First-principles data

Within ωB97M-V//ωB97X-D3(BJ), the gas-phase abstraction ZnCl2 + SiCl3 → ZnCl + SiCl4 is found to have a ΔHr(T = 298 K) of -36.2 kJ mol⁻¹, a Gibbs free energy of reaction at 100 °C and 1 bar of -29.5 kJ mol⁻¹, a Gibbs free energy of reaction at 200 °C and 1 bar of -28.0 kJ mol⁻¹, a Gibbs free energy of reaction at 300 °C and 1 bar of -26.4 kJ mol⁻¹ and a Gibbs free energy of reaction at 400 °C and 1 bar of -25.0 kJ mol⁻¹.